Relaxed structures from a DFT study of these cases:
- an S vacancy with added 2 F near the interface of amorphous Al2O3 on monolayer MoS2
- an S vacancy near the interface of amorphous Al2O3 on monolayer MoS2

They can include metastable forms and reference structures, such as a clean host or a free molecule. Learned potentials proposed many of the starting structures, and made any amorphous part.

A periodic cell (Al60F2H8Mo16O94S31, charge +2), relaxed in r2SCAN+rVV10:
211
Lattice="12.6898 0 0 0 10.9897 0 0 0 19.6064" pbc="T T T"
S 3.412 1.898 1.43
S 6.582 1.887 1.435
S 5.006 4.634 1.403
S 0.222 7.346 1.414
S 6.58 7.35 1.415
S 3.401 7.364 1.37
S 1.861 10.127 1.436
S 4.97 10.13 1.414
S 8.161 10.116 1.445
S 0.185 1.894 1.53
S 9.746 1.875 1.474
S 1.767 4.625 1.453
S 8.167 4.621 1.455
S 11.33 4.618 1.473
S 9.742 7.369 1.458
S 11.306 10.117 1.467
Mo 1.825 6.461 2.945
Mo 4.979 6.454 2.934
Mo 11.32 0.944 3.045
Mo 1.827 0.975 2.991
Mo 4.991 0.972 2.982
Mo 8.145 0.957 3.007
Mo 3.402 3.745 2.978
Mo 6.565 3.718 3.001
Mo 9.743 3.714 3.03
Mo 8.147 6.453 3.007
Mo 11.337 6.457 3.011
Mo 0.24 9.19 2.969
Mo 3.416 9.183 2.952
Mo 6.551 9.194 2.975
Mo 9.738 9.196 3.021
Mo 0.221 3.729 3.063
F 3.41 7.339 4.134
S 3.419 1.904 4.528
S 4.97 4.671 4.535
S 0.282 7.372 4.534
S 6.514 7.369 4.535
S 1.836 10.095 4.476
S 4.965 10.112 4.518
S 0.244 1.869 4.589
S 6.557 1.882 4.558
S 9.726 1.872 4.574
S 8.14 4.627 4.574
S 11.319 4.649 4.589
S 1.847 4.684 4.561
S 9.742 7.368 4.566
S 8.126 10.106 4.559
S 11.35 10.082 4.571
F 3.335 8.646 6.254
H 2.328 10.915 6.394
H 8.427 6.913 6.793
H 9.156 1.937 7.061
H 3.32 2.291 7.303
O 2.341 2.586 7.343
O 11.503 3.485 7.287
O 2.438 10.931 7.354
O 11.729 6.55 7.699
O 8.594 6.858 7.743
O 10.685 9.114 7.702
O 12.454 0.595 7.79
O 4.8 1.985 7.763
O 0.914 8.845 7.796
Al 2.825 9.166 7.79
O 9.566 1.609 7.866
O 6.712 4.517 8.008
O 3.915 4.71 8.143
Al 12.084 4.869 8.121
O 1.156 5.304 8.129
Al 1.439 1.241 8.176
Al 11.378 2.01 8.17
Al 10.319 7.509 8.22
Al 12.175 9.831 8.196
Al 5.328 3.55 8.409
Al 0.911 7.119 8.386
O 4.654 9.822 8.399
Al 2.253 3.974 8.5
O 2.793 7.494 8.528
Al 7.196 6.026 8.642
O 5.678 7.068 8.646
Al 5.244 0.547 8.675
Al 4.038 6.32 8.834
O 6.919 0.987 9.109
O 0.583 2.696 9.151
Al 8.626 1.356 9.387
Al 5.563 8.67 9.416
O 2.339 0.93 9.694
O 10.934 1.905 9.924
O 11.62 4.791 9.853
O 10.158 7.198 9.924
O 0.262 7.317 10.035
O 12.134 9.911 10.002
O 5.343 3.327 10.204
O 2.72 3.577 10.175
O 9.43 10.974 10.174
O 7.673 6.119 10.345
O 6.933 9.259 10.32
O 4.907 0.55 10.467
O 3.791 6.032 10.581
O 2.123 9.76 10.643
Al 1.59 2.268 10.657
O 8.08 2.497 10.653
Al 11.78 3.262 10.721
Al 11.232 0.257 10.809
Al 11.577 6.362 10.77
Al 6.27 1.84 10.88
O 4.662 8.527 10.936
Al 0.614 8.822 10.988
Al 3.252 0.136 11.056
Al 8.303 10.047 11.115
Al 4.068 4.332 11.152
O 0.164 0.954 11.386
Al 8.986 7.104 11.353
Al 3.505 7.429 11.674
O 0.538 3.223 11.816
Al 6.902 5.535 11.814
Al 5.736 9.83 11.832
O 9.239 8.79 11.892
O 7.116 0.1 12.032
Al 8.876 3.059 12.093
O 10.587 3.494 12.064
O 10.3 6.192 12.122
O 1.845 7.81 12.145
O 2.643 1.6 12.162
O 5.387 4.875 12.324
O 12.621 5.656 12.264
O 12.136 8.399 12.373
O 4.103 10.381 12.509
O 10.707 10.79 12.509
O 5.929 2.212 12.649
O 2.93 4.304 12.663
O 7.765 4.251 12.73
O 7.795 6.733 12.77
Al 0.818 1.466 12.952
Al 1.053 4.377 13.106
Al 10.988 4.907 13.128
Al 10.623 9.079 13.09
O 8.867 1.742 13.233
Al 0.524 7.106 13.166
O 6.293 8.906 13.261
O 4.087 7.042 13.362
Al 10.369 0.998 13.731
Al 7.13 1.176 13.658
Al 3.255 2.643 13.651
Al 6.143 3.75 13.723
O 1.475 10.942 13.81
Al 3.223 10.751 13.925
O 12.057 1.486 14.097
O 1.517 2.794 14.143
Al 3.441 5.517 14.059
Al 8.15 5.684 14.153
O 1.616 5.815 14.165
Al 4.974 8.3 14.236
O 12.231 4.297 14.323
O 9.692 4.784 14.354
O 4.386 3.82 14.52
O 9.52 8.587 14.519
O 3.773 1.237 14.712
O 12.157 7.093 14.69
Al 7.551 9.059 14.815
O 7.003 10.827 14.844
O 6.92 2.547 14.863
O 6.601 5.19 14.856
O 11.765 9.689 14.916
O 3.696 9.401 14.975
Al 0.306 10.894 15.116
O 9.831 0.371 15.239
Al 12.639 2.782 15.399
O 6.083 8.17 15.575
Al 0.109 5.592 15.691
O 8.498 6.532 15.773
Al 10.167 7.081 15.811
O 3.695 5.8 15.864
Al 12.594 8.318 16.009
Al 9.97 4.301 16.07
Al 10.088 9.75 16.068
O 10.859 2.768 16.241
O 0.56 1.244 16.261
Al 4.498 4.27 16.282
O 1.18 9.595 16.279
O 11.066 5.629 16.44
Al 4.138 1.38 16.457
O 0.734 4.065 16.491
O 8.307 9.566 16.484
Al 7.084 2.698 16.629
Al 7.154 5.458 16.648
O 1.029 6.956 16.645
Al 2.927 9.46 16.559
Al 9.9 1.352 16.698
Al 7.122 10.95 16.691
O 8.401 4.078 16.82
O 10.963 8.304 16.808
O 5.791 1.253 16.932
O 3.422 2.96 16.867
O 5.973 4.032 17.109
O 8.217 1.384 17.18
Al 2.694 6.557 17.156
O 3.067 0.137 17.252
Al 5.629 8.02 17.263
O 3.693 8.083 17.385
O 10.622 10.952 17.514
Al 2.024 3.767 17.629
Al 1.403 0.72 17.683
O 6.386 6.591 17.758
O 6.014 9.733 17.759
H 11.408 10.87 18.085
O 2.655 5.234 18.263
H 5.43 10.211 18.358
O 1.549 2.304 18.564
O 0.367 10.812 18.747
H 0.413 9.854 18.764
H 0.894 2.35 19.285

A periodic cell (Al60F2H8Mo16O94S31, charge +2), relaxed in r2SCAN+rVV10:
211
Lattice="12.6898 0 0 0 10.9897 0 0 0 19.6064" pbc="T T T"
S 6.15 3.628 1.42
S 2.922 3.652 1.449
S 4.533 6.349 1.363
S 7.723 6.34 1.418
S 6.113 9.142 1.411
S 1.349 0.908 1.531
S 4.531 0.906 1.454
S 7.71 0.877 1.47
S 10.874 0.881 1.511
S 9.305 3.609 1.486
S 12.436 3.636 1.53
S 1.333 6.353 1.461
S 10.882 6.37 1.489
S 9.298 9.123 1.461
S 12.438 9.124 1.5
S 2.945 9.154 1.47
Mo 6.114 5.453 2.941
Mo 4.585 8.158 2.931
Mo 7.697 2.714 3.028
Mo 4.546 2.757 2.997
Mo 9.287 5.448 3.032
Mo 2.959 5.478 2.967
Mo 1.335 8.175 3.03
Mo 7.682 8.196 2.976
Mo 10.857 8.198 3.05
Mo 9.277 10.942 3.046
Mo 6.109 10.956 3.016
Mo 2.96 0.036 3.05
Mo 1.365 2.746 3.061
Mo 10.867 2.704 3.081
Mo 12.463 5.464 3.071
Mo 12.456 10.955 3.065
F 4.558 6.375 4.182
S 2.999 9.096 4.358
S 7.648 6.365 4.531
S 6.099 9.083 4.546
S 1.348 0.925 4.599
S 4.559 0.942 4.586
S 7.684 0.876 4.591
S 10.853 0.862 4.63
S 9.267 3.627 4.612
S 12.464 3.633 4.633
S 2.99 3.704 4.564
S 6.105 3.684 4.557
S 1.411 6.356 4.593
S 10.851 6.367 4.611
S 9.243 9.096 4.586
S 12.445 9.105 4.613
F 3.144 8.912 5.937
H 1.452 10.685 6.723
H 8.143 7.032 6.781
H 3.034 2.552 7.28
H 8.967 2.641 7.264
O 2.048 2.841 7.285
O 11.117 3.805 7.292
O 2.042 0.072 7.387
O 10.321 9.395 7.602
O 4.492 2.257 7.743
O 11.407 6.854 7.701
O 8.288 7.101 7.736
O 12.142 0.874 7.789
O 9.282 1.991 7.903
O 0.52 9.133 7.856
O 6.394 4.791 8
O 0.822 5.578 8.045
O 3.592 5 8.104
Al 11.748 5.165 8.122
Al 1.157 1.515 8.165
Al 11.152 2.342 8.238
Al 9.984 7.821 8.21
Al 11.759 10.118 8.217
Al 0.545 7.385 8.329
O 2.483 7.793 8.35
Al 4.998 3.83 8.408
Al 1.917 4.247 8.457
Al 2.317 9.601 8.509
O 4.298 10.114 8.453
Al 6.874 6.299 8.641
O 5.363 7.355 8.599
Al 4.921 0.842 8.706
Al 3.705 6.62 8.792
O 6.589 1.313 9.116
O 0.274 2.978 9.062
Al 8.3 1.671 9.383
Al 5.286 8.947 9.402
O 2.135 1.33 9.626
O 11.3 5.106 9.856
O 9.84 7.516 9.915
O 10.71 2.204 9.996
O 12.683 7.564 10.018
O 11.765 10.141 9.994
O 9.13 0.316 10.154
O 4.983 3.608 10.195
O 2.329 3.967 10.154
O 7.341 6.431 10.342
O 6.654 9.582 10.256
O 1.925 9.89 10.255
O 4.614 0.782 10.508
O 3.436 6.375 10.54
Al 1.293 2.574 10.612
O 7.762 2.825 10.646
Al 10.997 0.536 10.819
Al 11.42 3.618 10.781
Al 11.263 6.698 10.775
Al 5.947 2.154 10.879
O 4.415 8.781 10.923
Al 0.337 9.106 10.922
Al 2.88 0.397 10.965
Al 3.705 4.658 11.115
Al 7.996 10.373 11.086
Al 8.656 7.423 11.345
O 12.675 1.109 11.366
Al 3.172 7.772 11.659
O 0.191 3.47 11.813
Al 6.556 5.866 11.814
Al 5.385 10.178 11.778
O 8.908 9.108 11.879
O 6.802 0.422 12.007
O 2.349 1.906 12.135
Al 8.532 3.381 12.099
O 10.233 3.838 12.09
O 9.971 6.519 12.119
O 1.513 8.171 12.154
O 5.04 5.189 12.296
O 12.294 5.944 12.254
O 11.798 8.663 12.315
O 3.665 10.593 12.437
O 10.402 0.102 12.497
O 5.609 2.522 12.642
O 2.59 4.614 12.645
O 7.423 4.577 12.732
O 7.455 7.059 12.769
Al 0.508 1.76 12.909
Al 0.722 4.664 13.085
Al 10.655 5.248 13.14
Al 0.207 7.41 13.138
Al 10.308 9.371 13.058
O 8.545 2.055 13.23
O 5.944 9.263 13.23
O 3.748 7.349 13.348
Al 6.808 1.49 13.645
Al 2.934 2.939 13.612
Al 10.046 1.297 13.711
Al 5.809 4.063 13.705
O 1.154 0.261 13.807
Al 2.891 0.061 13.888
Al 3.102 5.821 14.039
O 11.736 1.785 14.071
O 1.197 3.091 14.127
Al 7.805 6.008 14.152
O 1.279 6.109 14.156
Al 4.643 8.617 14.196
O 11.898 4.593 14.313
O 9.357 5.124 14.36
O 4.057 4.118 14.495
O 9.193 8.888 14.499
O 3.467 1.531 14.674
O 11.824 7.384 14.665
O 6.676 0.16 14.829
Al 7.211 9.38 14.778
O 6.594 2.867 14.853
O 6.257 5.505 14.857
O 11.443 9.978 14.883
O 3.377 9.715 14.956
Al 12.657 0.21 15.084
O 9.516 0.667 15.222
Al 12.314 3.076 15.372
O 5.753 8.467 15.537
Al 12.476 5.886 15.668
O 8.16 6.845 15.779
Al 9.837 7.375 15.791
O 3.351 6.078 15.86
Al 12.263 8.615 15.977
Al 9.747 10.038 16.038
Al 9.64 4.606 16.066
O 10.526 3.069 16.225
Al 4.179 4.558 16.25
O 0.212 1.534 16.254
O 0.847 9.892 16.261
Al 3.814 1.671 16.42
O 10.743 5.93 16.436
O 0.404 4.353 16.477
Al 2.594 9.751 16.527
O 7.97 9.869 16.464
Al 6.759 3.01 16.615
Al 6.821 5.775 16.647
O 0.696 7.253 16.63
Al 6.799 0.27 16.664
Al 9.576 1.648 16.677
O 8.071 4.392 16.824
O 10.635 8.605 16.786
O 5.463 1.561 16.921
O 3.099 3.249 16.853
O 5.642 4.341 17.107
Al 2.354 6.839 17.147
O 2.743 0.432 17.227
O 7.893 1.692 17.163
Al 5.298 8.328 17.224
O 3.356 8.373 17.364
O 10.285 0.256 17.508
Al 1.696 4.047 17.606
Al 1.068 0.983 17.659
O 5.666 10.048 17.726
O 6.054 6.912 17.763
H 11.07 0.158 18.072
H 5.027 10.558 18.236
O 2.285 5.519 18.273
O 1.199 2.576 18.558
H 0.085 10.063 18.626
O 0.096 0.027 18.735
H 0.492 2.709 19.206

A periodic cell (Al60F2H8Mo16O94S31, charge +2), relaxed in r2SCAN+rVV10:
211
Lattice="12.6898 0 0 0 10.9897 0 0 0 19.6064" pbc="T T T"
S 0.305 7.045 1.435
S 9.859 1.549 1.505
S 3.521 1.571 1.519
S 6.698 1.555 1.507
S 5.17 4.275 1.539
S 8.284 4.295 1.497
S 11.434 4.294 1.498
S 6.722 7.043 1.452
S 9.851 7.046 1.49
S 3.52 7.146 1.489
S 1.962 9.84 1.498
S 5.099 9.841 1.496
S 8.274 9.793 1.487
S 11.427 9.799 1.491
S 0.309 1.566 1.575
S 1.842 4.276 1.567
Mo 11.441 6.142 3.046
Mo 0.337 8.87 3.023
Mo 6.69 8.87 3.048
Mo 3.533 8.95 3.042
Mo 8.274 0.625 3.059
Mo 11.432 0.619 3.074
Mo 1.934 0.658 3.085
Mo 5.109 0.657 3.085
Mo 3.513 3.282 3.145
Mo 0.26 3.375 3.128
Mo 6.755 3.356 3.09
Mo 9.86 3.394 3.062
Mo 8.273 6.136 3.061
Mo 1.77 6.23 3.062
Mo 5.258 6.226 3.071
Mo 9.857 8.879 3.055
F 3.513 5.323 3.324
F 3.549 7.311 4.334
S 6.721 1.531 4.647
S 9.853 1.547 4.62
S 8.309 4.305 4.642
S 11.39 4.335 4.637
S 0.293 7.092 4.644
S 9.866 7.055 4.606
S 1.923 9.774 4.577
S 5.107 9.801 4.621
S 8.275 9.787 4.619
S 11.45 9.775 4.616
S 0.309 1.53 4.659
S 3.524 1.514 4.69
S 5.255 4.25 4.698
S 1.772 4.279 4.706
S 6.733 7.086 4.66
H 1.778 10.525 6.667
H 8.407 6.916 6.78
H 3.321 2.358 7.299
H 9.248 2.438 7.283
O 2.333 2.651 7.29
O 11.417 3.579 7.31
O 2.325 10.89 7.374
O 10.588 9.185 7.614
O 4.771 2.06 7.741
O 11.677 6.633 7.668
O 8.559 6.905 7.733
O 12.415 0.668 7.806
O 0.792 8.935 7.826
O 9.564 1.797 7.929
O 6.675 4.591 7.99
O 1.108 5.382 8.038
O 3.877 4.805 8.101
Al 12.037 4.956 8.124
Al 1.433 1.323 8.17
Al 10.264 7.604 8.2
Al 12.031 9.911 8.216
Al 11.431 2.126 8.261
Al 0.832 7.19 8.303
O 2.771 7.603 8.293
Al 5.281 3.633 8.405
O 4.582 9.92 8.438
Al 2.206 4.057 8.459
Al 2.599 9.409 8.473
Al 7.151 6.099 8.635
O 5.647 7.161 8.589
Al 5.203 0.644 8.704
Al 3.985 6.433 8.771
O 6.868 1.123 9.117
O 0.559 2.777 9.078
Al 8.578 1.471 9.397
Al 5.571 8.754 9.39
O 2.423 1.132 9.624
O 11.595 4.904 9.857
O 10.132 7.297 9.905
O 11.004 1.998 10.018
O 0.281 7.364 9.994
O 12.052 9.938 9.993
O 9.417 0.118 10.159
O 5.268 3.411 10.191
O 2.618 3.774 10.153
O 6.939 9.389 10.243
O 2.212 9.683 10.226
O 7.63 6.229 10.333
O 4.898 0.579 10.507
O 3.715 6.188 10.523
Al 1.592 2.376 10.619
O 8.047 2.63 10.651
Al 11.294 0.332 10.828
Al 11.72 3.417 10.784
Al 11.56 6.497 10.772
Al 6.231 1.959 10.879
O 4.703 8.588 10.912
Al 0.628 8.903 10.908
Al 3.162 0.189 10.958
Al 3.994 4.472 11.108
Al 8.28 10.171 11.08
Al 8.951 7.217 11.334
O 0.285 0.898 11.378
Al 3.462 7.581 11.651
O 0.487 3.267 11.82
Al 6.851 5.668 11.808
Al 5.67 9.985 11.77
O 9.198 8.904 11.861
O 7.09 0.227 12.001
O 2.644 1.709 12.136
Al 8.83 3.182 12.101
O 10.53 3.643 12.09
O 10.268 6.324 12.119
O 1.801 7.977 12.142
O 5.333 4.999 12.285
O 12.592 5.747 12.251
O 12.087 8.458 12.303
O 3.945 10.387 12.432
O 10.697 10.887 12.504
O 5.899 2.328 12.642
O 2.885 4.423 12.641
O 7.718 4.38 12.728
O 7.752 6.861 12.76
Al 0.806 1.561 12.918
Al 10.592 9.163 13.036
Al 1.02 4.468 13.087
Al 10.955 5.051 13.14
Al 0.501 7.216 13.136
O 8.845 1.853 13.228
O 6.236 9.072 13.22
O 4.041 7.16 13.34
Al 7.104 1.295 13.641
Al 3.235 2.748 13.61
Al 10.347 1.098 13.717
Al 6.106 3.87 13.702
O 1.454 0.07 13.827
Al 3.191 10.861 13.89
Al 3.398 5.632 14.036
O 12.037 1.59 14.082
O 1.499 2.898 14.13
Al 8.107 5.813 14.145
O 1.576 5.919 14.154
Al 4.939 8.426 14.19
O 12.199 4.401 14.315
O 9.656 4.923 14.356
O 4.356 3.933 14.489
O 9.499 8.698 14.488
O 3.776 1.342 14.669
O 12.123 7.197 14.666
O 6.894 2.673 14.848
O 6.558 5.313 14.849
Al 7.513 9.187 14.775
O 6.979 10.955 14.826
O 11.752 9.791 14.909
O 3.674 9.523 14.954
Al 0.27 0.027 15.107
O 9.82 0.477 15.231
Al 12.619 2.888 15.382
O 6.054 8.277 15.528
Al 0.092 5.698 15.669
O 8.465 6.654 15.767
Al 10.144 7.182 15.785
O 3.655 5.897 15.854
Al 12.566 8.429 15.986
Al 10.058 9.845 16.034
Al 9.945 4.413 16.063
O 10.832 2.878 16.23
Al 4.483 4.377 16.244
O 0.52 1.352 16.274
O 1.149 9.712 16.297
Al 4.123 1.491 16.416
O 11.046 5.736 16.432
O 0.711 4.168 16.482
Al 2.901 9.568 16.532
O 8.279 9.674 16.456
Al 7.062 2.816 16.611
Al 7.126 5.58 16.638
O 1.002 7.069 16.624
Al 7.108 0.076 16.663
Al 9.883 1.458 16.685
O 3.404 3.071 16.845
O 8.374 4.199 16.817
O 10.933 8.408 16.789
O 5.771 1.368 16.917
O 5.947 4.149 17.098
Al 2.662 6.66 17.147
O 3.061 0.248 17.223
O 8.199 1.499 17.165
Al 5.603 8.136 17.218
O 3.667 8.191 17.364
O 10.603 0.067 17.509
Al 2.006 3.873 17.616
Al 1.394 0.807 17.672
O 6.36 6.719 17.75
O 5.987 9.85 17.727
H 11.361 10.96 18.105
H 5.347 10.353 18.243
O 2.59 5.349 18.276
O 1.556 2.395 18.571
H 0.432 9.912 18.66
O 0.457 10.862 18.804
H 0.903 2.451 19.283

A periodic cell (Al60F2H8Mo16O94S31), relaxed in r2SCAN+rVV10:
211
Lattice="12.6898 0 0 0 10.9897 0 0 0 19.6064" pbc="T T T"
S 3.353 1.933 1.473
S 6.522 1.933 1.468
S 9.666 1.937 1.487
S 0.104 1.953 1.522
S 1.709 4.697 1.501
S 4.935 4.704 1.474
S 8.093 4.716 1.49
S 11.249 4.717 1.492
S 0.192 7.417 1.54
S 9.663 7.437 1.53
S 8.059 10.144 1.532
S 11.246 10.149 1.527
S 6.464 7.423 1.566
S 1.818 10.148 1.629
S 4.869 10.144 1.618
S 3.335 7.538 1.737
Mo 8.089 1.018 3.047
Mo 1.721 1.084 3.043
Mo 3.333 3.764 3.024
Mo 6.521 3.76 3.035
Mo 9.671 3.785 3.044
Mo 11.237 1.012 3.056
Mo 4.951 1.064 3.056
Mo 0.122 3.777 3.066
Mo 1.744 6.436 3.103
Mo 4.918 6.424 3.109
Mo 8.075 6.519 3.089
Mo 11.267 6.526 3.077
Mo 0.138 9.262 3.102
Mo 6.5 9.262 3.14
Mo 9.664 9.263 3.092
Mo 3.332 9.379 3.351
F 3.337 6.724 4.403
S 0.117 1.963 4.614
S 3.34 1.966 4.583
S 6.539 1.963 4.609
S 9.664 1.951 4.597
S 1.72 4.61 4.624
S 4.944 4.592 4.618
S 8.091 4.672 4.617
S 11.237 4.702 4.615
S 0.193 7.42 4.647
S 9.678 7.429 4.638
S 11.234 10.19 4.646
S 1.592 10.352 4.618
S 6.463 7.407 4.674
S 8.105 10.2 4.657
S 5.033 10.35 4.692
F 3.269 8.671 5.284
H 2.119 10.567 6.583
H 8.44 6.894 6.77
H 9.191 1.921 7.061
H 3.299 2.255 7.314
O 11.486 3.447 7.303
O 2.326 2.559 7.361
O 2.416 10.828 7.471
O 10.649 9.079 7.639
O 11.735 6.517 7.683
O 8.607 6.813 7.72
O 12.458 0.568 7.816
O 4.803 1.952 7.772
O 0.856 8.825 7.849
O 9.579 1.577 7.872
O 6.727 4.472 8.006
O 3.938 4.7 8.114
Al 12.087 4.831 8.106
O 1.157 5.269 8.061
Al 1.448 1.22 8.226
Al 11.385 1.975 8.185
Al 10.32 7.489 8.187
Al 12.101 9.801 8.207
Al 0.877 7.075 8.297
O 2.817 7.48 8.332
Al 5.333 3.518 8.405
Al 2.638 9.285 8.445
O 4.66 9.798 8.438
Al 2.276 3.979 8.479
Al 7.214 5.987 8.611
O 5.71 7.046 8.596
Al 5.254 0.522 8.687
Al 4.051 6.328 8.77
O 6.925 0.993 9.116
O 0.569 2.679 9.2
Al 8.644 1.331 9.389
Al 5.632 8.639 9.383
O 2.451 1.034 9.674
O 11.65 4.772 9.844
O 10.969 1.862 9.946
O 10.19 7.171 9.896
O 0.331 7.245 9.999
O 12.115 9.834 9.994
O 5.337 3.306 10.2
O 2.696 3.683 10.168
O 2.27 9.571 10.223
O 9.459 10.958 10.164
O 7.694 6.108 10.315
O 6.997 9.261 10.256
O 4.955 0.463 10.503
O 3.795 6.08 10.531
O 8.108 2.497 10.634
Al 1.684 2.299 10.656
Al 11.854 3.227 10.683
Al 11.617 6.349 10.747
Al 11.314 0.215 10.811
Al 6.292 1.843 10.863
O 4.758 8.484 10.908
Al 0.679 8.786 10.896
Al 3.222 0.063 10.95
Al 4.074 4.368 11.115
Al 8.333 10.034 11.095
Al 9.019 7.085 11.317
O 0.26 0.833 11.393
Al 3.518 7.478 11.64
O 0.567 3.17 11.841
Al 6.921 5.538 11.786
Al 5.727 9.87 11.761
O 9.262 8.768 11.862
O 7.15 0.104 12.004
O 10.635 3.479 12.031
Al 8.921 3.058 12.063
O 10.327 6.173 12.1
O 1.858 7.865 12.137
O 2.698 1.596 12.156
O 12.658 5.639 12.247
O 5.402 4.889 12.295
O 12.149 8.361 12.313
O 4.002 10.274 12.433
O 10.73 10.77 12.502
O 5.96 2.208 12.631
O 2.955 4.314 12.648
O 7.792 4.248 12.689
O 7.82 6.732 12.739
Al 0.841 1.467 12.92
Al 10.65 9.053 13.037
Al 1.086 4.367 13.093
Al 11.028 4.886 13.095
Al 0.554 7.109 13.129
O 8.907 1.742 13.208
O 6.298 8.953 13.21
O 4.1 7.06 13.329
Al 7.171 1.18 13.629
Al 3.29 2.638 13.626
Al 10.405 0.989 13.711
Al 6.17 3.749 13.696
O 1.5 10.953 13.809
Al 3.237 10.757 13.882
Al 3.47 5.527 14.025
O 12.086 1.487 14.088
O 1.559 2.792 14.143
Al 8.19 5.672 14.11
O 1.641 5.814 14.149
Al 4.996 8.325 14.185
O 12.264 4.289 14.307
O 9.723 4.754 14.316
O 4.42 3.817 14.496
O 9.558 8.584 14.482
O 3.826 1.226 14.675
O 12.187 7.096 14.665
O 6.963 2.553 14.833
O 6.639 5.189 14.815
Al 7.572 9.076 14.77
O 7.035 10.841 14.818
O 3.737 9.425 14.95
O 11.8 9.691 14.914
Al 0.339 10.895 15.112
O 9.861 0.371 15.22
Al 12.678 2.776 15.386
O 6.11 8.18 15.523
Al 0.148 5.589 15.66
O 8.544 6.516 15.727
O 3.731 5.806 15.824
Al 10.209 7.077 15.766
Al 10 4.294 16.04
Al 12.627 8.318 15.995
Al 10.12 9.741 16.035
O 10.891 2.763 16.23
O 1.222 9.583 16.248
O 0.588 1.24 16.265
Al 4.511 4.27 16.262
Al 4.169 1.372 16.426
O 11.099 5.621 16.401
O 8.336 9.559 16.444
O 0.764 4.064 16.478
Al 2.964 9.466 16.531
Al 7.114 2.694 16.598
Al 7.185 5.453 16.604
O 1.06 6.948 16.623
Al 9.938 1.343 16.684
Al 7.158 10.948 16.661
O 3.443 2.948 16.834
O 8.43 4.074 16.789
O 10.987 8.292 16.781
O 5.824 1.252 16.9
O 5.999 4.028 17.065
Al 2.731 6.556 17.123
O 3.095 0.141 17.23
O 8.25 1.38 17.154
Al 5.664 8.018 17.216
O 3.728 8.082 17.344
O 10.66 10.936 17.486
Al 2.054 3.761 17.619
Al 1.435 0.72 17.692
O 6.417 6.587 17.698
O 6.042 9.728 17.722
H 11.433 10.824 18.073
O 2.717 5.224 18.215
H 5.499 10.183 18.376
O 1.577 2.308 18.559
O 0.4 10.802 18.735
H 0.547 9.886 18.972
H 0.971 2.345 19.324
